Simulation summary

- bare Co(0001), ordered monolayer of the phosphonic acid C4H11O3P (R-PO(OH)2 → RPO3* + H2, R = butyl), 4.76 molecules per nm², 1 per cell: r2SCAN+rVV10 on rev-vdW-DF2 geometries (remark: this kind of calculation missed its lab check; such changes were mostly too negative) change in work function on coating -1.89 eV
- N$_2$ interstitial in amorphous InGaZnO$_4$ with a low mass density of 4.75 g cm⁻³, vs. gas-phase N$_2$, Fermi level set to the CB edge, site by a void, relaxed structure for q = 0: N$_2$ molecule, zero metal coordination on each N: DFT-HSE06 (remark: a learned potential made the glass; not checked against measurements; without dispersion; one site in one model) formation energy (charge 0) -0.03 eV